We ran r2SCAN+rVV10 on the etch step (*Ge)2GeH2 + H(g) → (*Ge)GeH3 + *Ge• (H• breaking the Ge-Ge back bond; once the site has reacted with 1 H2) on Ge(100)-(2×1), with one H on each dimer atom (1.28 nm² cell) and found that its change in outward dipole moment per cell from the initial surface to the adsorbed products is -0.03 e Å.
When a surface Zr atom (bonded to 6 O, and to N of the adsorbate; 1.0 Å below the adsorbate-free surface's top heavy atom; one of 3 alike) beside intact adsorbed ZrCp(NMe2)3 on bare monoclinic-phase ZrO2 (-111) substrate (0.75 nm⁻² coverage) is calculated with r2SCAN ΔSCF on r2SCAN+rVV10 geometries (remark: its lab check passed, but had no case like this; less sure for a transition metal in a compound), the Zr 3d5/2 chemical shift referenced to the substrate's own Zr 3d5/2 line is -0.02 eV, the initial-state component of the Zr 3d5/2 binding energy shift with respect to the substrate line is 0.05 eV and the final-state contribution to the Zr 3d5/2 core-level shift relative to the substrate peak is -0.07 eV.
We ran LAK with a full core hole on r2SCAN geometries on an O atom (neighbours Ga at 1.83 Å (which has 4 O), Zn at 1.97 Å (4 O), Zn at 2.03 Å (5 O)) in amorphous gallium-zinc oxide (1:1 Ga:Zn) (quenched structure 8 without defects, reorganized into a lower-energy form, spectrum broadened by 1 eV, energy scale aligned using the measured ZnO peak) (remark: not checked against measurements; a learned potential made the glass) and found that its O K-edge absorption intensity at the top of peak 1 of 4 (as a cross section) is 0.94 Mb, its maximum cross-section σ_max of O K-edge absorption peak 2 of 4 is 0.74 Mb, its O K-edge XANES peak cross-section (peak 3 of 4) is 0.74 Mb and its O K-edge absorption cross section at the 4th of 4 peaks is 0.64 Mb.
We ran PBEsol on vacancy-compensated La-doped Zn0.67Mg0.33O in the layered hexagonal phase, kept flat, with 8.33% La and 4.17% vacancies per cation site (no applied stress, one SQS realization with cell contents Zn26Mg16La4O48) (remark: not checked against measurements) and found that its energy relative to the wurtzite phase is 73.7 meV per formula unit.
When Br_i diffusion in zirconium(III) nitride (Fm-3m) (in its equilibrium configuration Br kicks out a host N atom and occupies its site) is calculated with r2SCAN+rVV10 on rescaled r2SCAN geometries (remark: not checked against measurements; the small cell strains the interstitial, raising its energy; the small cell strains the saddle, raising its energy), the classical energy barrier to three-dimensional migration (no ZPE) is 2.87 eV and the ZPE-corrected 3D migration barrier (ZPE from r2SCAN) is 2.87 eV.
When a Si vacancy near the interface of nitrided SiO2 on the polar faces of 4H-SiC (6.4 Å into the 4H-SiC from interface 2, the C face, (000-1), of 4H-SiC against nitrided SiO2, at a site bonded to 4 C) is calculated with HSE06 (remark: one site in one model), the total spin moment in charge state -3 is 1 μB, the shortest C-C distance across the vacancy in charge state -3 is 3.35 angstrom and the highest Hirshfeld atomic spin density, on C, q = -3 is 0.55 μB.
When a single Au adatom on W(110) under 3% of biaxial tension is calculated with transition-state theory on RPBE with r2SCAN+rVV10's prefactor (remark: not checked against measurements), the per-path rate constant for hopping in the lowest-barrier direction at 25 °C is 6.7e+08 s⁻¹, the per-path rate constant for hopping in the lowest-barrier direction at 100 °C is 2.9e+09 s⁻¹, the per-path rate constant for hopping in the lowest-barrier direction at 250 °C is 1.6e+10 s⁻¹ and the per-path rate constant for hopping in the lowest-barrier direction at 400 °C is 4e+10 s⁻¹.
When the dissociation of adsorbed TiCl4 into adsorbed TiCl3 and Cl on the H-covered, Al-terminated Al3Ti(110) surface (17.1 H nm⁻²) (supercell area of 1.4 nm²) is calculated with rev-vdW-DF2 (remark: the search may have missed a lower arrangement of the layer), the length of the breaking Ti-Cl bond in the transition state is 2.70 angstrom, the rigid-slab imaginary frequency at the first-order saddle point, given as a positive number is 31 1/cm, the total net Bader charge of the adsorbed species in the TS geometry is -0.83 e and the change in forward activation energy on including zero-point energy is 0.00 eV.
When a Zn atom (neighbours O at 1.94, 2.04 and 2.06 Å; H at 1.62 Å; nearest metal In at 3.02 Å; 1.62 Å from the defect) at an O vacancy holding one H (charge -1; as H on metal; the missing O was bonded to 1 In, 1 Ga and 2 Zn; nearest metals Ga at 2.0 Å, Zn at 2.1 Å, Zn at 2.1 Å, In at 2.5 Å and Ga at 3.3 Å) in amorphous In-Ga-Zn oxide (In:Ga:Zn = 3:1:2) is calculated with HSE06 ΔSCF on r2SCAN geometries (remark: not checked against measurements; a learned potential made the glass; it may ionize in a larger cell; metals trap two of the electrons, and in HSE06 such forms are almost never as stable as charge +1; without the cell's charged background, about 0.2 eV higher per unit of positive charge), the EB(Zn 2p) − ⟨EB(Zn 2p, defect-free film)⟩ is 0.10 eV.
We ran r2SCAN on an In atom (bonded to 6 O at 2.14 to 2.29 Å) in amorphous indium-zinc oxide (5:1 In:Zn) (defect-free, melt-quenched sample 7) (remark: such values missed their lab check, which had only other elements; a learned potential made the glass) and found that its C_Q(¹¹⁵In) is 152 MHz and its asymmetry parameter of the nuclear quadrupole interaction is 0.81.
When an O atom (neighbours Ga at 1.86 Å (which has 4 O), Ga at 1.88 Å (5 O), Ga at 2.10 Å (5 O)) in amorphous indium-gallium oxide (1:5 In:Ga) (pristine, quenched model 2, 1 eV broadening, energies calibrated against the measured ZnO peak) is calculated with r2SCAN with a full core hole (remark: such values missed their lab check; a learned potential made the glass), the onset energy of the oxygen K-edge NEXAFS spectrum at the 0.25 Mb level is 532.46 eV, the center of gravity of the O K-edge absorption from 528 to 548 eV is 538.99 eV, the 1st peak energy in O K-XANES (of 3 peaks) is 534.5 eV, the O K-edge absorption peak energy (2nd of 3 peaks) is 538.5 eV and the hν at O K-edge XAS peak 3 of 3 is 546.3 eV.
We ran one-shot HSE06 on r2SCAN+rVV10 orbitals and geometries on a free-standing (111) slab of nonpolar orthorhombic (Pbcn) HfO2 with 5 cation layers (orientation given in the axes of a 4.9 × 5.7 × 5.2 Å cell, both faces clean) (remark: not checked against measurements; it may have no barrier to the lower form; only metastable) and found that its surface formation energy (mean of both faces) is 1.35 J m⁻² and its energy with respect to the bulk monoclinic (P21/c) phase is 472.4 meV per cation.